Computed values

Within r²SCAN, a nitrogen–hydrogen defect pair (N_O–H_i) in cubic Y2O3 (charge 0, C1 symmetry, atom: the defect's H, with 1 N and 3 Y as neighbours) is found to have a H···O distance to the nearest acceptor that the N–H bond points toward of 2.18 angstrom, a N···O distance to the nearest acceptor that the N–H bond points toward of 3 angstrom and an angle at H between the donor N and the nearest acceptor (O) that the N-H group faces of 135 degrees.